Computed values

HSE06 predicts that Cd2Zn4STe2Se3 (space group Cm) (-3% biaxial strain in the (001) plane, other dimensions held) (remark: doubtful: two programs disagree under PBEsol) has an energy relative to the unstrained cell of 21.91 meV/atom.
HSE06 gives Ba₂SbBr (space group R-3m) an elastic constant C33 of 25.38 GPa, an elastic constant C44 of 12.08 GPa, a Poisson's ratio (Hill average) of 0.267, a longitudinal speed of sound in a polycrystal of 2.833 km/s, a transverse speed of sound in a polycrystal of 1.599 km/s and an elastic Debye temperature of 151.2 K.